Simulation summary

compound, symmetry, system, functional, remark, result
3R-MoSSe, R3m, at p = 4 GPa, HSE06+D3(BJ), -, computed minimum direct band gap 2.329 eV
GaAl2N3, P63mc, +1% isotropic strain within the (0001) plane, PBEsol, without LO-TO splitting, maximum zone-center phonon frequency (no LO-TO splitting) 828 1/cm
AgSn2Sb, R3m, -, PBEsol, -, atomic volume 26 Å^3/atom
B2 RuZr, -, -, r2SCAN, -, electronic density of states near the Fermi level (within about 0.4 eV) 0.318 states/eV per atom; highest Gamma-point phonon wavenumber of the calculated cell 226.0 1/cm
Ac2Lu2TeS5, Amm2, -, PBEsol, -, ΔHf -2.0 eV atom⁻¹
Cu2GeSSe2, Imm2, -, PBEsol, -, ΔHf -0.3 eV atom⁻¹
ordered CdS0.25Se0.5Te0.25, R3m, -, r²SCANh, -, computed electronic band gap 0.9 eV
Mg2Zn2SnWO8, C2/m, -, PBEsol, -, frequency of the lowest Γ-point optical mode (negative values denote imaginary frequencies) 100.7 1/cm
CaNbP, P4/nmm, -, OFR2, -, electronic density of states near the Fermi level (within about 0.2 eV) 0.781 states/eV per atom
Ca2Mg4PdPt3, Amm2, -, r²SCAN+SOC, doubtful: it includes the strain energy of another functional's geometry, ΔHf -0.7 eV atom⁻¹
ZnSc2Hf, P4/mmm, -, rVV10, -, electronic density of states near the Fermi level (within about 0.2 eV) 1.092 states/eV per atom; avg. Fermi velocity vF 2.135 10⁵ m/s
AgZrRuRh, F-43m, -, PBEsol, -, computed electronic band gap 0.0 eV
TiSiC2, P-4m2, at p = 10 GPa, PBEsol, doubtful: two programs disagree under PBEsol, κph ∥ c at 300 K 34.83 W m⁻¹ K⁻¹
Sc4Sb3S, Cmmm, -, PBEsol, -, bulk elastic modulus 78 GPa
WRuAl2, P4/mmm, -, r2SCAN, -, crystallographic density Dx 9.718 g/cc; ⟨dNN⟩ 2.723 Å; cell parameter a 3.907 Å; length of lattice vector c 3.793 Å; mean distance d_avg of the 12 nearest atoms from the Al site 2.736 Å
TaSi2C3, P3m1, under uniaxial strain of +1% in the [0001] direction, HSE06, -, atomic volume 12 Å^3/atom